DFT results

At the r2SCAN+rVV10 level, a free-standing (001) slab of polar orthorhombic (Pca21) HfO$_{2}$ with 6 cation layers (polar c axis, 1 H$_{2}$O adsorbed on each surface per 26 Å² cell, surfaces labeled by the as-cut polarization) (remark: not checked against measurements; the film left that phase as it relaxed, and what it became depends on the search) shows an excess stress per surface in the direction of the 5.01 Å cell edge (positive values tensile) of -8.46 N/m, a half the slab's total excess 2D stress perpendicular to the 5.01 Å lattice vector (tensile positive) of -4.46 N/m and an unsigned excess shear stress τ per film face along the cell's 5.01 Å side of 0.25 N/m.